Simulation summary

Cu2CdSnS2Te2 [Fmm2, #42]
functional: PET-OMat-S (machine-learned potential)
formation energy per atom: -0.3 eV/atom

Mg2Pt6B [Fm-3m, #225]
functional: GGA-PBEsol
formation energy per atom: -0.7 eV/atom

CaPtWO6 [P312, #149]
functional: HSE
formation energy per atom: -1.9 eV/atom

VCr3Se3S3 [P1, #1]
functional: MACE-MPA-0 (machine-learned potential)
remark: not the ground state
formation energy per atom: -0.7 eV/atom

Rb2Ag2SeTe [P-6m2, #187]
functional: r²SCAN
formation energy per atom: -0.8 eV/atom

In3SbTe2 [Immm]
functional: r²SCAN
formation energy per atom: -0.3 eV/atom

Rb2LiAgThO4 [Cm, #8]
functional: DFT-LDA
formation energy per atom: -2.3 eV/atom

CdPbSSe [P3m1, #156]
functional: HSE
formation energy per atom: -0.6 eV/atom

fluorite-type HgF2
functional: PET-MAD-S 1.6 (machine-learned potential)
formation energy per atom: -1.6 eV/atom
experiment: formation enthalpy = -405 kJ/mol, or -1.4 eV/atom (298 K)

LiIrS2 [R-3m]
functional: HSE
formation energy per atom: -0.9 eV/atom

Be4IrIn [F-43m]
functional: r²SCAN
formation energy per atom: -0.3 eV/atom

SrCdO2 [R-3m, #166]
functional: HSE
remark: doubtful: it includes the strain energy of another functional's geometry
formation energy per atom: -1.9 eV/atom

IrCu [Pm-3m, #221]
functional: GGA-PBEsol
formation energy per atom: 0.3 eV/atom

Pd2B [P63/mmc, #194]
functional: r²SCAN
formation energy per atom: -0.1 eV/atom

NbMo2Ru9 [P-3m1, #164]
functional: SevenNet-0 (machine-learned potential)
formation energy per atom: -0.1 eV/atom

WTiC [P-3m1, #164]
functional: HSE
formation energy per atom: -0.5 eV/atom

H2Sb2ZrO6 [P-3m1, #164]
functional: DFT-LDA
remark: doubtful: it relaxed to a cell whose proportions differ from the given one's by over 8%
formation energy per atom: -1.5 eV/atom

TaPt4 [I4/m, #87]
functional: r²SCAN
formation energy per atom: -0.6 eV/atom

Sc2O [P-3m1, #164]
functional: RPA@r2SCAN
formation energy per atom: -2.1 eV/atom

Sc6Pd4AlIn [I4/mmm, #139]
functional: r2SCAN+rVV10
formation energy per atom: -0.8 eV/atom

BaSrN6Cl2 [Pm, #6]
functional: SevenNet-0 (machine-learned potential)
formation energy per atom: -1.0 eV/atom

Ag2ZnSiS2Te2 [C2, #5]
functional: r²SCAN
formation energy per atom: -0.4 eV/atom

Cd5S2Se2Te [R3m]
functional: AM05
remark: doubtful: it includes the strain energy of another functional's geometry
formation energy per atom: -0.5 eV/atom

Y2Ir2In [Immm]
functional: optB86b-vdW
remark: doubtful: it includes the strain energy of another functional's geometry
formation energy per atom: -0.8 eV/atom